Calculated properties

A Zn atom (bonded to 3 O; 2.37 Å from the defect) at interstitial H (charge -1; as a hydroxyl; nearest metals Zn at 2.4 Å, Zn at 2.5 Å, Ga at 2.6 Å, Zn at 2.7 Å and Ga at 2.9 Å) in amorphous GaZnO_x (Ga/Zn = 1/1) was studied in HSE06 on r²SCAN geometries (remark: such values missed their lab check; a learned potential made the glass; metals trap two of the electrons), where its ⁶⁷Zn C_Q equals 48.6 MHz.
a single Mo adatom on Al(111) under 1.5% of biaxial tension was studied in transition-state theory on PBEsol with r²SCAN+rVV10's prefactor (remark: not checked against measurements; functionals disagree on its spin; the prefactor is assumed, and may be tenfold off; only a scale, as the barrier is under 3 kT), where its site-exchange rate per path with a top-layer atom, 250 °C equals 2.2e+11 s⁻¹ and its site-exchange rate per path with a top-layer atom, 400 °C equals 4.1e+11 s⁻¹.
An O atom (bonded to 4 In; 2.91 Å from the defect) at an O vacancy (charge +2; the missing O was bonded to 3 In; nearest metals In at 2.0 Å, In at 2.3 Å, Zn at 3.3 Å, In at 3.3 Å and In at 3.6 Å) in amorphous InZnO_x (In/Zn = 2/1) was studied in HSE06 on r²SCAN geometries (remark: such values missed their lab check; a learned potential made the glass; the structure isn't a minimum in HSE06; includes a lasting rearrangement of the glass), where its NQCC C_Q for ¹⁷O equals 2.46 MHz.
Within optB88-vdW//rev-vdW-DF2, the reaction MoH2(NH3)Cp2* → MoH(NH3)Cp2* + H* on Mo/N-terminated β-Mo2N(001) (remark: this method puts whole depositions too far uphill; an adsorbate's ring lies on the surface, and has nearly left its metal) is found to have a ΔE_rxn (species adsorbed separately) of 0.17 eV.
An In atom (neighbours O at 2.03, 2.11, 2.13, 2.18 and 2.19 Å; nearest metal Ga at 3.18 Å; 2.44 Å from the defect) at an O vacancy (charge +2; the missing O was bonded to 2 In and 2 Ga; nearest metals Ga at 2.3 Å, In at 2.4 Å, Ga at 2.4 Å, In at 2.4 Å and Ga at 3.3 Å) in amorphous InGaO_x (In/Ga = 1/2) was studied in r²SCAN (remark: such values missed their lab check, which had only other elements; a learned potential made the glass), where its indium-115 quadrupolar coupling C_Q equals 288 MHz and its asymmetry parameter η of the electric field gradient tensor equals 0.79.
Au at an interstitial site (Au_i) in ScAl7N8 (space group Cm) (ordered phase of the alloy) was studied in G0W0 from r²SCAN + r²SCAN relaxation energies (remark: a lower state may be missing; spin-orbit coupling matters here, and is left out; less sure for a partly filled d or f shell; a charge may not be stable; the host's gap may be too narrow; not converged with the cell's size; not checked against measurements), where its (−/2−) thermodynamic transition level above the valence band edge equals 5.53 eV.
gaseous Mo(NtBu)H (name: (tert-butylimido)hydridomolybdenum) was studied in binary-encounter-Bethe (BEB) theory on G0W0 levels//ωB97X-D3(BJ) (remark: not checked against measurements), where its total electron-impact ionization cross section at 50 eV equals 19.8 Å², its total electron-impact ionization cross section at 70 eV equals 20.6 Å², its total electron-impact ionization cross section at 100 eV equals 19.9 Å², its total electron-impact ionization cross section at 200 eV equals 15.6 Å², its total electron-impact ionization cross section at 500 eV equals 9.10 Å² and its total electron-impact ionization cross section at 1000 eV equals 5.50 Å².
monoclinic (P21/c) HfO2 with La on 6.25% of the cation sites and compensating vacancies on 1.56% of the O sites (clamped to the polar phase's (001) plane at +3% biaxial strain, in its own lowest orientation, one quasi-random Hf30La2O63 cell) was studied in r²SCAN+rVV10, where its average bond length of O equals 2.137 Å.
beryllium-doped 3C-SiC (F-43m) with [Be_Si] = 7.6×10²⁰ cm⁻³ (1.56% of that sublattice) (periodically repeated neutral impurity with 3m point symmetry, at the pure host's r2SCAN lattice constants, SOC not included) was studied in r²SCAN (remark: the same calculation in HSE06 missed its lab check; another form is close in energy, and other methods may prefer it), where its calculated Δ(E_C − E_V) of the pristine host with the same density p of jellium-compensated holes equals 0.019 eV, its optical effective mass of the undoped host with the same number of holes in a jellium background equals 0.690 m_0 and its unscreened plasmon energy of the undoped host at matched hole density in a homogeneous neutralizing background equals 1.23 eV.
the reaction HfCpCl3(g) + Si2H6(g) → HfSi(s) + cyclo[CH(SiH3)CHCHCHCH](g) + 3 HCl(g) was studied in r²SCAN+rVV10//rev-vdW-DF2 (remark: this method missed its lab check, putting depositions too far uphill), where its electronic energy of reaction equals 3.89 eV, its ΔG_rxn (200 °C, each gas at 1 bar) equals 2.72 eV, its ΔG_rxn (300 °C, each gas at 1 bar) equals 2.49 eV and its ΔG_rxn (400 °C, each gas at 1 bar) equals 2.26 eV.
Within r²SCAN with semicore states, an O atom (bonded to 4 Zn at 1.93 to 2.03 Å) in amorphous InZnO_x (In/Zn = 1/2) (sample 6, generated by quenching, no defect introduced) (remark: such values missed their lab check; a learned potential made the glass; the sign means little, as η is near 1) is found to have a NQCC C_Q for ¹⁷O of 1.73 MHz.
(111)-oriented polar orthorhombic Hf0.5Zr0.5O2 (space group Pca2_1) between short-circuited (0001)-oriented ruthenium electrodes (6 cation planes thick, ordered alloy, hcp Ru strained to fit the film, abrupt single-domain model, polarization counted from cubic fluorite, with V in place of all the outermost cations and 1/2 O added for each outermost cation at its top interface, polarized toward the top interface) was studied in PBEsol on r²SCAN+rVV10 geometries (remark: not checked against measurements; sensitive to spin; the film became distorted at an interface), where its top-interface n-type SBH change from its stoichiometric value equals 0.58 eV.
Within ωB97M-V/SMD//B3LYP-D4 with no outer waters, aqueous-phase [CoI2(H2O)4] (octahedral, spin multiplicity 4) is found to have an IAO net charge q(Co) of 1.31 e, a ⟨q_IAO⟩ of the I ligands of -0.81 e, a mean IAO partial charge on the H₂O ligands of 0.07 e, an IAO partial charge of the most positively charged hydrogen atom of 0.432 e and a Co atomic spin density of 2.77.
interstitial Co in amorphous Al2SiO5 (net charge 0, mean of per-cell minimum-energy sites) was studied in PBEsol on r²SCAN geometries (remark: not checked against measurements; a learned potential made the glass), where its dissolution energy relative to bulk Co equals 2.90 eV and its insertion energy relative to an isolated Co atom equals -2.92 eV.
Within RPBE//rev-vdW-DF2, Pt(CH3)2(CO)2* → Pt(CH3)(CO)2* + CH3* on Pt(111) is found to have a forward barrier E_a,fwd, referenced to the adsorbed reactant of 0.99 eV and a transition-state energy relative to the gas-phase reactant of -0.12 eV.
Within r²SCAN on r²SCAN+rVV10 geometries, intact adsorbed CO on bare (110) face of GaAs (adsorbate coverage of 0.74 per nm²) is found to have a vacuum level with the adsorbate relative to that of the adsorbate-free surface of -0.15 eV.
Ni(tmeda)Cl2 adsorbed on Al-terminated Ni2Al3(10-11) (tmeda: tetramethylethylenediamine) was studied in rev-vdW-DF2, where its ΔZPVE on adsorption equals -0.03 eV, its q_Bader(ads) equals -2.80 e, its adsorbate-induced work function change, one adsorbate per 1.93 nm² equals -0.59 eV and its harmonic ν_max of the adsorbate equals 3063 cm⁻¹.
Within LDA, (La + Cl)-doped rutile TiO2 (16-f.u. cell, 1 Ti replaced with La, 1 O replaced with Cl) (most stable configuration found, fully relaxed cell, P1 symmetry, parent rutile axes a ≤ b, monodomain response at 0 K and fixed strain) (remark: the same calculation in r2SCAN+rVV10 missed its lab check; the rutile cell can't hold a distortion that may lower it; functionals disagree on whether it's polar; the cell is polar, so this may be a frozen ferroelectric's response; undoped rutile TiO2 comes out much too soft) is found to have a minimum principal static relative permittivity of 32.6, an intermediate principal static dielectric constant of 104 and a maximum static dielectric eigenvalue ε_max of 144.
P/Rh(211) (stepped surface) (1.4 phosphorus atoms per square nanometre, energetically most favourable site) was studied in rev-vdW-DF2, where its height of P relative to the top atomic plane of the clean surface equals 0.41 Å, its minimum P–Rh interatomic distance equals 2.32 Å and its P Bader charge equals 0.05 e.
Within LAK on r²SCAN geometries, an O atom (bonded to 1 In, 1 Ga and 1 Zn; 3.29 Å from the defect) at an O vacancy (charge +2; the missing O was bonded to 1 Ga and 3 Zn; nearest metals Ga at 1.8 Å, Zn at 2.0 Å, Zn at 2.3 Å, Zn at 2.5 Å and Ga at 2.9 Å) in amorphous In-Ga-Zn oxide (In:Ga:Zn = 1:1:4) (remark: such values missed their lab check; a learned potential made the glass) is found to have a NQCC C_Q for ¹⁷O of 4.00 MHz.
the thermal ALD recipe for Mo on Mo(110) that pulses MoCp(CO)2(NO), O2 and NH3 in that order (doses: 10 Pa for 2 s then 100 Pa for 10 s then 100 Pa for 10 s, with 5 s purges) was studied in a mean-field microkinetic model on optB88-vdW//rev-vdW-DF2 (worse than guessing on published processes) (remark: this model missed its lab check; the model has no sink for the precursor's carbon, so any that stays limits growth; saturation is unsure, as dense layers rebuild the surface; no growth of Mo, with solid MoO2 favoured; that may be false, as this functional puts deposition too far uphill; a gap in growth may be false, as a full layer can jam in the model; the cycles swing, perhaps falsely, and their mean is taken), where its net growth per cycle (GPC) of Mo at 400 °C equals 0.11 atoms/nm².
The band of the C-C stretch of CH bonded to two C, Pt and Ru (mixed with the bend of CH bonded to two C, Pt and Ru; the lower in wavenumber of 2 such; 2 modes per cell) at the reacting site after the step Pt(MeCp)Me3 → C9H15Pt* + H* (Pt(MeCp)Me3 dissociates at a C-H bond of the ring's methyl) on bare Ru(0001) surface (1.0 nm² supercell) was studied in rev-vdW-DF2 (remark: not checked against measurements; the product may have lower forms), where its per-cell infrared absorption intensity for light polarized normal to the surface equals 3.9 km/mol.
Ca-doped polar orthorhombic (Pca2_1) HfO2 with Ca on 3.12% of cation sites, compensating vacancies on 1.56% and uncompensated vacancies on 3.12% of the O sites (no applied stress, one SQS realization with cell contents Hf31CaO61) was studied in LDA (remark: not checked against measurements), where its calculated band gap E_g (counting any defect levels) equals 1.34 eV.
Within r²SCAN, O trapped at a vacancy in rhenium (Re) (space group P63/mmc) (O neighboring 3 Re, incl. vacancy formation, μ_O from H2O with H2 as product) (remark: not checked against measurements) is found to have a heat of solution without zero-point correction of 3.60 eV and a zero-point-corrected energy of solution ΔE_sol of 3.38 eV.